compound; space group; theory; result
Hf1 In2 Ti1; #123; r²SCAN; "hafnium 5d density of states at the Fermi energy per eV per hafnium atom 0.84; titanium 3d density of states at the Fermi energy per eV per titanium atom 1.07; indium 5s density of states at the Fermi energy per eV per indium atom 0.011; indium 5p density of states at the Fermi energy per eV per indium atom 0.15"
Mg1 Y1 Zn1; #62; r²SCAN; "yttrium 4d density of states at the Fermi energy per eV per yttrium atom 0.95; zinc 3d density of states at the Fermi energy per eV per zinc atom 0.011"
Lu1 Mn3 O12 Ra4; #166; r²SCAN+U; "V_zz at the Lu nucleus 5.06 ×10²¹ V/m²; EFG asymmetry (Lu) 0.00; Lu quadrupolar coupling magnitude 427 MHz; highest Lu NQR frequency 91.6 MHz"
Ir3 La2 Ru1 Sb4; #115; r²SCAN; mean imaginary dielectric constant ε₂ due to interband transitions at wavelengths of 800 to 2500 nm 23
Ge2 La1 Mn1 Ru1; #119; r²SCAN; "product of resistivity and electron mean free path along the least favourable axis 27.5 ×10⁻¹⁶ Ω m²; current spin polarisation P 39 %"
Heusler Co2FeSn; #225; r²SCAN; "mean Bader effective charge Q_B of Co -0.29 e; mean Bader effective charge Q_B of Fe 0.38 e; mean Bader effective charge Q_B of Sn 0.20 e"
Ga1 Hf1 Ti2; #63; r²SCAN; formation energy per atom -0.33 eV per atom
Sr3YB24; Pmmm; r²SCAN; "mean Bader effective charge Q_B of Sr 1.52 e; mean Bader effective charge Q_B of Y 2.01 e; mean Bader effective charge Q_B of B -0.27 e"
ScCu2Zn; P63/mmc; r²SCAN; formation energy per atom -0.28 eV per atom
Na2AgRhF8; Cmmm; r²SCAN; "distance between the nearest rhodium and fluorine atoms 1.90 Å; distance between the nearest silver and fluorine atoms 2.01 Å; distance between the nearest sodium and fluorine atoms 2.22 Å"
Cu2 In3 Ir1 Mg3; #189; r²SCAN; "In 5p orbital occupancy per atom 2.7; normalized first moment of the occupied In 5p projected density of states about E_F -3.32 eV"
H1 In1 S1 Se1; #36; r²SCAN+rVV10; "effective mass of electrons in the layer plane 0.35 mₑ; m*_DOS (electrons) 0.44 mₑ; effective density of states at the conduction band edge at 300 K 7.2e+18 cm⁻³; spacing of the two lowest CBs 0.05 eV; effective mass of a hole (m*_h) 0.65 mₑ; in-plane m_h* 0.44 mₑ"